{"compound": "(041)-oriented BaCuZn₂ surface", "space_group": "Cmcm", "method": "r2SCAN meta-GGA", "surface energy per unit area [J/m2]": 0.74}
{"compound": "(111)-oriented Zr₂As₃Se surface", "space_group": "P4mm", "method": "DFT (PBEsol)", "surface energy per unit area [J/m2]": 0.84}
{"compound": "Ba11Sr4AgO16", "space_group": "I4/mmm", "system": "(310) surface", "method": "r2SCAN meta-GGA", "surface energy per unit area [J/m2]": 0.50}
{"compound": "(001)-oriented Sb₂OSe₂ surface", "space_group": "P4/nmm", "method": "r²SCAN+D4", "surface energy per unit area [J/m2]": 0.22}
{"compound": "(100)-oriented NaAcS₂ surface", "space_group": "I4₁/amd", "method": "r2SCAN meta-GGA", "surface energy per unit area [J/m2]": 0.45}
{"compound": "(011)-oriented GeSbTe₂Se surface", "space_group": "Cmc2₁", "method": "r²SCAN+rVV10", "surface energy per unit area [J/m2]": 0.33}
{"compound": "(10-12)-oriented Zr₃GeN₂ surface", "space_group": "P6₃/mmc", "method": "r2SCAN meta-GGA", "surface energy per unit area [J/m2]": 1.66}
{"compound": "(111)-oriented KLaS₄ surface", "space_group": "P4/nbm", "method": "r²SCAN+rVV10", "surface energy per unit area [J/m2]": 0.52}
{"compound": "(0001)-oriented Sc₁₇B₃₆Te surface", "space_group": "R-3m", "method": "r2SCAN meta-GGA", "surface energy per unit area [J/m2]": 2.74}
{"compound": "(100)-oriented In₂AlN₃ surface", "space_group": "I-4m2", "method": "r²SCAN+rVV10", "surface energy per unit area [J/m2]": 1.94}
{"compound": "(100)-oriented Fe₄Ga₁₃ surface", "space_group": "C2/m", "method": "r2SCAN meta-GGA", "surface energy per unit area [J/m2]": 0.91}
{"compound": "(0001)-oriented CuMo₁₇N₃₆ surface", "space_group": "R3m", "method": "r2SCAN meta-GGA", "surface energy per unit area [J/m2]": 1.78}
{"compound": "(102)-oriented KSrNb₂O₆ surface", "space_group": "P4/mmm", "method": "r²SCAN+rVV10", "surface energy per unit area [J/m2]": 1.49}
{"compound": "PbHfO₃ (lead hafnium oxide)", "space_group": "Amm2", "system": "(031) surface plane", "method": "r²SCAN+rVV10", "surface energy per unit area [J/m2]": 1.39}
{"compound": "(001)-oriented NaV₃O₇ surface", "space_group": "Pmmn", "method": "r2SCAN meta-GGA", "surface energy per unit area [J/m2]": 0.23}
{"compound": "(10-12)-oriented LaAu₂ surface", "space_group": "P6/mmm", "method": "r2SCAN meta-GGA", "surface energy per unit area [J/m2]": 0.92}